{"formula": "monoclinic SnWO5", "sg": "C2", "xc": "r2SCAN meta-GGA", "calculated energy gap [eV]": 2.69}
{"formula": "hexagonal Ta5As6", "sg": "P63/mcm", "xc": "DFT (PBE)", "D_calc [g/cc]": 10.86, "mean nearest-neighbour (NN) spacing [Å]": 2.607, "lattice parameter along the a axis [Å]": 6.237, "lattice constant c [Å]": 12.30, "average of the 5 shortest interatomic distances from the As site [Å]": 2.628}
{"formula": "Cu", "sg": "Fm-3m", "xc": "SevenNet-0 (machine-learned potential)", "VRH shear modulus G [GPa]": 37.86, "Hill-averaged Young's modulus [GPa]": 104.4, "elastic constant C11 [GPa]": 175.8, "elastic constant C12 [GPa]": 126.6, "elastic constant C44 [GPa]": 50.51, "Poisson's ratio (Hill)": 0.378, "observed": "shear modulus 48 GPa (polycrystal, 293 K), Young's modulus 129.8 GPa (isotropic), C11 168.4 GPa (fcc), C12 119.9 GPa (single crystal, 298 K), C44 75.3 GPa (fcc), Poisson's ratio 0.35 (fcc)"}
{"formula": "tetragonal MoReS6", "sg": "P4/m", "case": "under 4 GPa pressure", "xc": "SevenNet-l3i5 (machine-learned potential)", "mean atomic volume [Å3/atom]": 20.5}
{"formula": "tetragonal ordered Zn0.5Hg0.5I2", "sg": "P-4m2", "case": "ε_[100] = -2.4%, uniaxial", "xc": "DFT-LDA", "mean atomic volume [Å3/atom]": 35.6}
{"formula": "CrFeCo2N4", "sg": "Cm", "case": "-1% biaxial strain in the (001) plane", "xc": "DFT (PBEsol)", "mean atomic volume [Å3/atom]": 9.3}
{"formula": "tetragonal ordered Ga0.8Al0.2P", "sg": "I-4m2", "xc": "GFN1-xTB (tight binding)", "VRH shear modulus G [GPa]": 38.94, "Hill-averaged Young's modulus [GPa]": 98.29, "elastic constant C11 [GPa]": 127.9, "elastic constant C12 [GPa]": 28.09, "elastic constant C13 [GPa]": 50.89, "elastic constant C33 [GPa]": 103.6}
{"formula": "monoclinic ordered Ge0.625Si0.375", "sg": "Cm", "case": "ε_[010] = -2%, uniaxial", "xc": "Tersoff (force field)", "mean atomic volume [Å3/atom]": 21.4}
{"formula": "trigonal ordered Mg0.25Zn0.75O", "sg": "P3m1", "case": "uniaxial [0001] strain of +2%, laterally clamped", "xc": "PET-MAD-S 1.6 (machine-learned potential)", "strain energy [meV/atom]": 2.979, "σ (uniaxial, tension positive) [GPa]": 4.029}
{"formula": "GeSi2N4", "sg": "Imma", "case": "+2.25% shear strain between [010] and [001]", "xc": "DFT (PBEsol)", "strain energy [meV/atom]": 4.012, "shear stress [GPa]": 6.450}
{"formula": "Al3Ge2", "sg": "P4/mbm", "xc": "r2SCAN meta-GGA", "mean atomic volume [Å3/atom]": 17.5}
{"formula": "monoclinic TaWC2", "sg": "C2/m", "case": "biaxially strained by -0.75% in the (001) plane", "xc": "DFT-LDA", "average DOS within approximately ±0.2 eV of the Fermi level [states/eV per atom]": 0.343, "strain energy [meV/atom]": 2.803, "average in-plane stress (tensile positive) [GPa]": -5.734}
{"formula": "monoclinic Pb6HgZnSe8", "sg": "P2/m", "case": "biaxially strained by +2.4% in the (001) plane", "xc": "DFT (PBE)", "mean atomic volume [Å3/atom]": 30.5}
{"formula": "alpha-quartz SiO2", "sg": "P3221", "case": "under 3 GPa pressure", "xc": "DFT (PBEsol)", "total (electronic + ionic) dielectric constant": 4.9, "observed": "SiO2 (quartz, P3121) at ambient pressure: static permittivity 4.5 (at 1.8 GHz)"}
{"formula": "PbSi2Ge3", "sg": "Cm", "case": "+2.25% biaxial strain in the (100) plane", "xc": "DFT (PBE)", "average DOS within approximately ±0.4 eV of the Fermi level [states/eV per atom]": 0.126, "strain energy [meV/atom]": 7.621, "average in-plane stress (tensile positive) [GPa]": 2.063}
{"formula": "monoclinic Li2Mn9O19", "sg": "C2/m", "xc": "PBE+U", "formation energy per atom [eV per atom]": -1.75}
{"formula": "CoPtCu2", "sg": "P2/m", "xc": "DFT (PBE)", "net spin moment [μB/atom]": 0.46}
{"formula": "trigonal HfW5N6", "sg": "P-31m", "xc": "MACE-MPA-0 (machine-learned potential)", "bulk elastic modulus [GPa]": 438}
{"formula": "orthorhombic InGaNSb", "sg": "P2221", "xc": "MACE-MPA-0 (machine-learned potential)", "remark": "doubtful: it relaxed to a cell whose proportions differ from the given one's by over 8%", "mean atomic volume [Å3/atom]": 21.7}
{"formula": "tetragonal AlNO4", "sg": "I-4", "xc": "DFT (PBEsol)", "total energy with respect to the P3121 structure [meV/atom]": -36.06}
{"formula": "half-Heusler MgCuSb", "xc": "DFT (PBEsol)", "average DOS within approximately ±0.2 eV of the Fermi level [states/eV per atom]": 0.146, "isotropically averaged Drude plasma energy [eV]": 2.893, "product of resistivity and electron mean free path, averaged over directions [10⁻¹⁶ Ω m²]": 39.73}
{"formula": "cubic CdFeNi4O8", "sg": "F-43m", "xc": "PBE+U", "mean atomic volume [Å3/atom]": 11.0}
{"formula": "cubic ZrCoSb", "sg": "F-43m", "case": "lattice parameters set to ZrCoBi values", "xc": "WC", "calculated energy gap [eV]": 1.04}
{"formula": "defect chalcopyrite CdAl2Te4", "case": "biaxially strained by -3% in the (001) plane", "xc": "PET-OMat-S (machine-learned potential)", "mean atomic volume [Å3/atom]": 32.8}